{"formula": "interstitial hydrogen near the interface between amorphous HfO2 and the underlying amorphous InGaZnO4", "case": "0.3 Å deep in the amorphous HfO2 measured from interface #1, number of bonds: 1 to O for charge +1 e, 1 to In and 1 to Zn for charge -1 e", "xc": "HSE06 hybrid DFT", "remark": "one site in one model; shallow levels aren't counted", "charge state stable throughout the band gap of amorphous InGaZnO4 [e]": 1}
{"formula": "missing O atom with 2 F atoms added, near the boundary of amorphous Al2O3 on amorphous InGaZnO4", "case": "0.6 Å from interface 1 on the amorphous Al2O3 side", "xc": "HISS", "remark": "one site in one model; shallow levels aren't counted; includes a wider rearrangement of the stack", "charge state stable throughout the band gap of amorphous InGaZnO4 [e]": 0.00}
{"formula": "missing O atom near the interface of amorphous SiO2 with amorphous InGaZnO4, atomistic model 2", "case": "a-InGaZnO4 side, 2.3 Å from interface 1, local coordination 1 Ga + 1 In + 1 Zn", "xc": "r2SCAN meta-GGA", "remark": "one site in one model; shallow levels aren't counted; the defect moves or rebonds away from this site; a lower structure may be missing", "charge state stable throughout the band gap of amorphous InGaZnO4 [e]": 2}